formula; space group; system; method; specific surface energy [J m⁻²]
Y2Ti2Co15; R-3m; (12-32) surface; r2SCAN; 2.22